PBEsol ΔSCF on r2SCAN+rVV10 geometries predicts that a surface Mg atom (bonded to 4 O, and to 2 F of the adsorbate; 0.2 Å above the adsorbate-free surface's top heavy atom) beside reacted CF2 (split into CO (with O from the slab, on Mg) and 2 × F (on Mg)) on clean MgO(100) surface (coverage 0.71 × 10¹⁴ cm⁻²) (remark: its lab check passed, but had no case like this; its calibration, in a metal, may not carry over; other products may be lower) has a Mg 2p3/2 core-electron binding energy (CEBE) from the adsorbate-free substrate's vacuum level on a scale anchored to one measured line of 53.49 eV.